Simulation summary

1. Pt$_3$Ir$_2$ [R$\bar{3}$m, #166]: r²SCAN (remark: metallic, and in good metals electrons carry most of the heat) bulk over shear modulus 2.96, longitudinal sound speed 4.53 km/s, transverse sound speed 2.19 km/s, mean sound speed 2.46 km/s, Debye temperature 298 K, minimum lattice thermal conductivity 0.82 W/(m K)
2. AgBiS$_2$O$_8$ [R$\bar{3}$, #148]: r²SCAN bulk over shear modulus 2.61, longitudinal sound speed 3.57 km/s, transverse sound speed 1.80 km/s, mean sound speed 2.01 km/s, Debye temperature 255 K, minimum lattice thermal conductivity 0.72 W/(m K)